Simulation summary

Q: What does r2SCAN give for MgAs2 [I4_122] (at 2 GPa)?
A: The softest optical mode frequency at q = 0 (negative if unstable) is 83.17 cm-1, the lattice thermal conductivity at 300 K, averaged over x, y and z is 6.510 W m⁻¹ K⁻¹, the lattice thermal conductivity κ⊥ (normal to c) at 300 K is 5.516 W m⁻¹ K⁻¹, the c-axis κ_lat at 300 K is 8.496 W m⁻¹ K⁻¹ and the average κL at 300 K (isotopically pure) is 6.559 W m⁻¹ K⁻¹.

Task: estimate the PET-MAD-S 1.6 (machine-learned potential) result for In4K [I4/mmm].
Answer: softest optical mode frequency at q = 0 (negative if unstable) 31.52 cm-1

Q: What does PBEsol give for AlCuNb4 [I422]?
A: The softest optical mode frequency at q = 0 (negative if unstable) is 101.5 cm-1.

Q: What does r2SCAN give for Sr2CuZnO4 [P4/mmm]?
A: The softest optical mode frequency at q = 0 (negative if unstable) is 62.80 cm-1.

Q: What does PET-MAD-S 1.6 (machine-learned potential) give for ScY2Ag [P4/mmm]?
A: The softest optical mode frequency at q = 0 (negative if unstable) is 89.24 cm-1.

Q: What does rVV10 give for GaB2N2As [P3m1]?
A: The softest optical mode frequency at q = 0 (negative if unstable) is -112.4 cm-1.

Task: estimate the N12 result for CuYOSe [P4/nmm] (at 10 GPa).
Answer: softest optical mode frequency at q = 0 (negative if unstable) 102.3 cm-1, ⟨ε∞⟩ 8.065, long-wavelength index of refraction (isotropic average) 2.840 and double refraction (ne − no) -0.231

Task: estimate the MACE-MPA-0+D3(BJ) (machine-learned potential) result for trigonal Se [P3121] (+0.75% uniaxial strain along [1-100]).
Answer: softest optical mode frequency at q = 0 (negative if unstable) 83.77 cm-1

Q: What does PBEsol give for AuMgBa2 [P3m1]?
A: The softest optical mode frequency at q = 0 (negative if unstable) is 39.01 cm-1, the ab-plane electron-phonon resistivity at 300 K is 87.83 μΩ cm, the phonon-induced electrical resistivity in the c direction at 300 K is 102.6 μΩ cm, the electron-phonon mass enhancement parameter λ is 0.532 and the electron mean free path at 300 K is 2.800 nm.

Q: What does PET-OMat-S (machine-learned potential) give for Mg3HgS2Se2 [Pmm2]?
A: The softest optical mode frequency at q = 0 (negative if unstable) is 29.85 cm-1.

Task: estimate the PBEsol result for Sn4Ni2Pd [R-3m] (at 8 GPa).
Answer: softest optical mode frequency at q = 0 (negative if unstable) 92.26 cm-1

Q: What does PBEsol give for Al2AgBaSi [Imm2]?
A: The softest optical mode frequency at q = 0 (negative if unstable) is 70.74 cm-1, the electron-phonon mass enhancement parameter λ is 0.263 and the electron mean free path at 300 K is 11.97 nm.

Q: What does PBEsol give for Ga5P2AsSb2 [I-4m2] (on the lattice of In5P2AsSb2)?
A: The softest optical mode frequency at q = 0 (negative if unstable) is 48.38 cm-1.

Task: estimate the HSE06 result for MgCuCaSi2 [I-4m2].
Answer: softest optical mode frequency at q = 0 (negative if unstable) 126.4 cm-1

Task: estimate the LDA result for Pd2AgZn [Fm-3m].
Answer: softest optical mode frequency at q = 0 (negative if unstable) 149.8 cm-1

Task: estimate the PET-OMat-S (machine-learned potential) result for PdIrYLa [F-43m].
Answer: softest optical mode frequency at q = 0 (negative if unstable) 56.13 cm-1